Simulation summary

BaCu<sub>4</sub>SeS<sub>2</sub> (P4/mmm, #123) by DFT (r2SCAN) => formation enthalpy -0.71 eV/atom